Calculated properties

r²SCAN-D4/SMD//B3LYP-D4 run on reaction of H3PO4 with SiF3–OSiH3 (model compound for SiO2) that cleaves the Si–O linkage in aqueous solution, 4 added explicit waters, c(etchant) = 1 mol/L, along the associative path (remark: this method missed its lab check) finished: Gibbs energy of the reactant complex relative to the separated reactants (25 °C) = 16.6 kJ/mol, Gibbs energy of the first transition state relative to the separated reactants (Si-O forms, 25 °C) = 18.2 kJ/mol, Gibbs energy of the first intermediate relative to the separated reactants (adduct, 25 °C) = -5.0 kJ/mol, Gibbs energy of the second transition state relative to the separated reactants (Si-O forms, 25 °C) = 28.8 kJ/mol, Gibbs energy of the second intermediate relative to the separated reactants (adduct, 25 °C) = 3.3 kJ/mol, Gibbs energy of the third intermediate relative to the separated reactants (adduct, 25 °C) = 14.1 kJ/mol
r²SCAN+rVV10 run on single Cl adatom on the Ag(110) surface (remark: this method missed its lab check on barriers) finished: hopping diffusion barrier in the easiest direction = 0.018 eV, hopping diffusion barrier in the second easiest direction = 0.032 eV
rev-vdW-DF2//r²SCAN+rVV10 run on bulk solid HfF4 (C2/c), etch reaction HfF4(s) + 4 NH3(g) → Hf(NH2)4(g) + 4 HF(g) (remark: only r2SCAN+rVV10 has a lab check's verdict) finished: overall reaction energy per atom removed = 6.84 eV
PBEsol ΔSCF on r²SCAN+rVV10 geometries run on TiO2(001) (anatase, hydroxylated, terminal OH at 4.7 nm⁻²), Cl atom (bonded to Al; accepting an H bond from O; one of 3 alike) of intact adsorbed AlCl3, areal coverage of 0.78 per square nanometer (remark: its lab check passed, but had no case like this; the real surface's full reconstruction is left out) finished: core-level Cl 2p3/2 binding energy (from the vacuum level of the adsorbate-free surface, calibrated to one measured line) = 204.39 eV
hybrid DFT (HSE06) run on β-Si3N4 (P63/m), P on Si's site next to Ti on Si's site, charge 0, spin 1/2, about C1 symmetry, nucleus: Si with 4 N at 1.67 to 1.74 Å, 2.98 Å from the atom with the most spin (remark: the isotropic part lacks core polarization) finished: isotropic ²⁹Si hyperfine coupling a = -21.4 MHz, axial ²⁹Si hyperfine coupling b (A∥ = a + 2b) = -1.55 MHz
LAK on r²SCAN geometries run on a-In–Ga–Zn–O with cation ratio In:Ga:Zn = 2:1:3, In atom (bonded to 6 O at 2.05 to 2.38 Å), quenched sample no. 7, free of defects (remark: such values missed their lab check, which had only other elements; a learned potential made the glass; the sign means little, as η is near 1) finished: quadrupole coupling C_Q of ¹¹⁵In = -134 MHz
DFT (r2SCAN) run on a-GaZnO (Ga:Zn = 1:1), O atom (bonded to 2 Ga and 1 Zn; 3.40 Å from the defect) at interstitial H (charge +1; as a hydroxyl; nearest metals Ga at 2.4 Å, Zn at 2.6 Å, Ga at 2.7 Å, Zn at 2.9 Å and Ga at 3.1 Å) (remark: such values missed their lab check; a learned potential made the glass) finished: quadrupole coupling C_Q of ¹⁷O = 5.41 MHz, field-gradient asymmetry η = 0.35
PBEsol on HSE06 geometries run on C-type yttrium sesquioxide, N–N defect pair (N_O–N_O), charge -1, spin 1/2, about C2 symmetry, nucleus: Y with 5 O at 2.25 to 2.35 Å and 1 N at 2.35 Å, 2.35 Å from the atom with the most spin, mean of 2 alike (remark: this charge is never the stable one; the isotropic part lacks core polarization) finished: isotropic ⁸⁹Y hyperfine coupling a = -23.1 MHz, axial ⁸⁹Y hyperfine coupling b (A∥ = a + 2b) = -5.02 MHz
r²SCAN+rVV10 run on amorphous InGaZnO4 with 6.9 OH per nm², Cl atom (in Cl2Zr; bonded to Zr) of the adsorbed product of the step O-H* + O-ZrCl3* → (O)2ZrCl2* + HCl (earlier: ZrCl4 binds at O-H and loses Cl as HCl), coverage 0.86 per nm² (remark: one small patch, and a learned potential made the glass; the surface is metastable, as it has a lower form; the product may have lower forms) finished: bond length Cl-Zr = 2.38 Å, height above the adsorbate-free surface's top heavy atom = 2.7 Å
r²SCAN ΔSCF on r²SCAN+rVV10 geometries run on clean TiN(100), N atom (in C12H29N3Ta; bonded to 2 C and Ta) of the adsorbed product of the step Ta(NtBu)(NEt2)3 → Ta(NtBu)(NEt2)2* + NEt2*, areal coverage of 0.86 per square nanometer (remark: its lab check passed, but had no case like this; the product may have lower forms; the hole is probably overscreened in this small cell) finished: core-level N 1s binding energy (from the Fermi level, calibrated to one measured line) = 399.18 eV, core-level N 1s binding-energy shift (relative to the substrate's own line) = 1.96 eV, final-state (screening) part of the N 1s shift (relative to the substrate's own line) = 1.06 eV
RPBE//r²SCAN+rVV10 run on initially bare TaN(100) in its cubic phase, after O-for-N substitution of 2.6 N per nm² at 2 O per N, removal of one surface atom as TaO2(g), 0.77 nm² surface cell (remark: not checked against measurements; a rebuilt layer, which a real surface needn't reach; an upper bound; r2SCAN+rVV10's magnetism here may be an artefact; the starting surface has a lower form) finished: removal energy (at the easiest site found, with any ligands taken from the surface) = 6.89 eV
optB88-vdW on rev-vdW-DF2 geometries run on adsorbate-free Ta(110) surface, ordered monolayer of the carboxylic acid C3H6O2 (R-COOH → RCOO* + ½ H2, R = ethyl), grafting density 4.35 molecules/nm², 1 per simulation cell (remark: this kind of calculation missed its lab check; such changes were mostly too negative; noisy by about 0.05 eV; a carboxylate has bent over, and binds through its carbon too) finished: change in work function on coating = -1.55 eV
PBEsol on HSE06 geometries run on 4H-SiC (P63mc), Ta on Si's site, 4H polytype, charge 0, spin 1/2, on the quasi-cubic site of Si, about C1 symmetry, nucleus: Si with 4 C at 1.87 to 1.91 Å, 2.99 Å from the atom with the most spin (remark: not fully relaxed) finished: net spin on the atom (in its Voronoi cell) = 0.024 electrons
PBEsol on r²SCAN+rVV10 geometries run on shorted capacitor of polar (Pca21) Hf0.5Zr0.5O2 (001) on Ti-ended TiN(111) and under Mo(110), 8 cation planes thick, ordered alloy, rock-salt TiN and bcc Mo strained to fit the film, abrupt single-domain model, polarization counted from cubic fluorite, at the bottom electrode (remark: the same calculation in r2SCAN+rVV10 missed its lab check; includes any change in the interface's bonding) finished: change in the electron barrier on polarization switching (pointing away from the electrode minus toward it) = 0.54 eV
B3LYP-D4/C-PCM with no outer waters run on aqueous [Hf(C9H6NO)(OH)3(H2O)], distorted octahedral, singlet, ligand bound by 1 phenolic O and 1 ring N; ligand, in any protonation state: 8-hydroxyquinolinate finished: bond length from Hf to the ligand's phenolic O = 2.111 Å, bond length from Hf to the ligand's ring N = 2.406 Å, shortest bond length from Hf to hydroxide = 2.010 Å, longest bond length from Hf to hydroxide = 2.025 Å, bond length from Hf to water = 2.348 Å
r²SCAN molecular dynamics run on one-layer MoS2 bearing 1.4 added H atoms per nm², recoil ejection of SH from the surface, recoil group: whole SH, direction: outward normal, S-Mo bonds to surface: 3, depth of group's S below highest atom: 1.06 Å, cell: 1.40 nm², temperature: 0 K (remark: not checked against measurements) finished: outward kinetic energy left to the SH once it has escaped (estimated after a recoil of 3.371 eV) = 0.01 eV, outward kinetic energy left to the SH once it has escaped (estimated after a recoil of 4.52 eV) = 1.35 eV
RPBE//rev-vdW-DF2 run on reaction Sc(Me-amd)Cp2* → Sc(CH3NC(CH3)NCH2)Cp2* + H* on Sc/Si-terminated ScSi(010) (axes c < a < b), Me-amd: N,N'-dimethylacetamidinate (remark: an adsorbate's ring lies on the surface, and has nearly left its metal; further bonds break past the saddle) finished: activation barrier from the adsorbed reactant = 1.10 eV
HSE06 at r²SCAN's lattice run on gallium monoarsenide, Sn–Be defect pair (Sn_Ga–Be_Ga), charge 0, Cs symmetry, local vibrational mode: the 3rd highest of 3 finished: harmonic wavenumber (64-site cell, one k-point) = 457 cm-1
HSE06 ΔSCF on r²SCAN+rVV10 geometries run on ZrO2(-111) (monoclinic, clean surface), N atom (bonded to 2 H and N, and to Zr of the surface; donating an H bond to O) of intact adsorbed N2H4, areal coverage of 0.75 per square nanometer (remark: not checked against measurements) finished: core-level N 1s binding-energy shift (relative to N bonded to 2 H and N in gaseous N2H4) = 0.37 eV
r²SCAN+rVV10 run on tetragonal-phase (P4mm) KNbO3(001) with LaO-terminated LaNiO3(001) top and bottom contacts shorted together, 17 cation planes thick, ending in NbO2, cubic perovskite LaNiO3 strained to fit the film, started as one domain, polarity named as it started, at the interface that the polarization points away from (remark: not checked against measurements; the film split into two opposed domains, so its polarization and field are only means) finished: areal density of contacts from the film's Nb to the electrode's O = 6.3 per nm², shortest length of contacts from the film's Nb to the electrode's O = 2.01 Å, mean length of contacts from the film's Nb to the electrode's O = 2.01 Å, areal density of contacts from the film's O to the electrode's La = 25.4 per nm², shortest length of contacts from the film's O to the electrode's La = 2.87 Å, mean length of contacts from the film's O to the electrode's La = 2.87 Å
hybrid DFT (HSE06) run on ordered Hf0.5Zr0.5O2 (Pc), vacancy–vacancy defect pair (V_O–V_O), Hf2Zr2-coordinated O site (⟨d⟩ 2.19 Å) and Hf2Zr2-coordinated O site (⟨d⟩ 2.19 Å), net magnetization 0 μB at charge 0, 1 μB at charge -1, charge 0 in a metastable form (remark: one charge is never the lowest (negative U)) finished: mass-weighted displacement ΔQ between the charge states (0/-1) = 1.93 amu^½ Å, largest displacement of an atom between the charge states (0/-1) = 0.11 Å
rev-vdW-DF2//r²SCAN+rVV10 run on Si(110), with one H on each top Si atom, etch step (*Si)Si(OH)3 + OH(g) → *Si• + Si(OH)4(g) (OH• breaking the last Si-Si back bond; once the site has reacted with 2 H2O), 1.25 nm² cell (remark: not checked against measurements) finished: reaction energy (from the separated reactants to the separated products) = -4.46 eV
RPBE//rev-vdW-DF2 run on Al(CH3)2 adsorbed on Al/Ir-terminated IrAl(110) precovered with 7.8 Cl per nm², 1.02 nm² cell (remark: the same calculation in rev-vdW-DF2 missed its lab check on clean surfaces; it binds differently on the clean surface) finished: change in adsorption energy from the clean surface (positive if weaker) = 0.15 eV
hybrid DFT (HSE06) run on sinoite (disilicon dinitride oxide), Cl_i diffusion, path: the lowest for long-range travel along one line, charge +1 (remark: not checked against measurements) finished: migration barrier = 0.81 eV, migration volume (positive if pressure raises the barrier) = -0.5 Å³, slope of the migration barrier with tensile biaxial strain in the (001) plane = -48 meV/%, slope of the migration barrier with tensile strain under uniaxial stress along [100] = 0 meV/%